DFT results

compound  system  method  remark  result
reaction Ti(CH3)2Cp2* → Ti(CH3)2(Cp)* + (Cp)* on Si-terminated C54-TiSi2(111) precovered with 13.2 H per nm²  simulation cell of 1.82 nm² in the surface plane  r2SCAN+rVV10//rev-vdW-DF2  the same calculation in rev-vdW-DF2 missed its lab check on clean surfaces' barriers; the surface itself rearranges; the layer rearranges into a lower form than its reference; the layer has a lower arrangement that the search missed; counts from the reactant's rearranged layer; the top may be too high, as its layer is in a higher form than the reactant's; the search may have missed a lower arrangement of the layer; may include a further rebuilding of the surface; a lower path may have been missed  E_a from the adsorbed reactant 1.91 eV
SiH3N(CH3)2* → SiH2N(CH3)2* + H* over Si-terminated NiSi2(111) in the presence of 1.7 PF3 per nm²  simulation cell of 1.15 nm² in the surface plane  optB88-vdW//rev-vdW-DF2  the same calculation in rev-vdW-DF2 missed its lab check on clean surfaces' barriers; an adsorbed state may be short-lived; the barrier may be too high, as the path starts above the reactants' lowest state; the saddle has no imaginary mode on a rigid slab  E_a from the adsorbed reactant 0.66 eV
reaction MoH2Cp2* → MoHCp2* + H* on Mo(110) precovered with 11.4 O per nm²  simulation cell of 1.75 nm² in the surface plane  optB88-vdW//rev-vdW-DF2  the same calculation in rev-vdW-DF2 missed its lab check on clean surfaces' barriers; an adsorbate's ring lies on the surface, and has nearly left its metal; the layer has a lower arrangement that the search missed; the barrier may be far too high, as the path may not begin at the reactant's lowest pose; the layer rearranges into a higher form than its reference, and a lower one may exist; only an estimate, as no saddle converged  E_a from the adsorbed reactant 0.84 eV
the reaction Ni(dmap)2* → Ni(CH3N(CH3)CH2C(CH3)O)(dmap)* + H* on Al-terminated NiAl(100)  dmap: 1-dimethylamino-2-propoxide  optB88-vdW//rev-vdW-DF2  the same calculation in rev-vdW-DF2 missed its lab check; a bond is so stretched that an adsorbate may be little more than its pieces; the barrier may be too low, as DFT didn't follow the whole path  E_a from the adsorbed reactant 1.17 eV
AlCl* → Al* + Cl* on RuAl(110) (Al/Ru termination)  -  rev-vdW-DF2  this method missed its lab check  E_a from the adsorbed reactant 0.64 eV; saddle-point energy with respect to the gaseous reactant -2.37 eV
the reaction CHC* → CH* + C* on Ru/Si-terminated CsCl-type RuSi(110) precovered with 14.4 Si per nm²  0.97 nm² cell  RPBE//rev-vdW-DF2  an adsorbed state may be short-lived; the surface itself rearranges  E_a from the adsorbed reactant 1.76 eV
reaction chd* → cyclo[CH2CHCHCHCHCH]* + H* on Rh(111) precovered with 9.9 F per nm²  1.01 nm² cell, chd: 1,3-cyclohexadiene  RPBE//rev-vdW-DF2  -  E_a from the adsorbed reactant 0.14 eV
bond cleavage in CHNC* yielding CH* and CN* on the Sc/Si-terminated (010) facet of ScSi (axes chosen so that c < a < b)  -  r2SCAN+rVV10//rev-vdW-DF2  the same calculation in rev-vdW-DF2 missed its lab check  E_a from the adsorbed reactant 0.88 eV